{"compound": "CuAu-ordered copper indium sulfide", "space_group": "P-4m2", "system": "substitutional Li on the Cu site, substitution level 1/8", "method": "HSE06 hybrid DFT", "remark": "doubtful: it includes the strain energy of another functional's geometry", "energy of substitution [eV]": -1.72}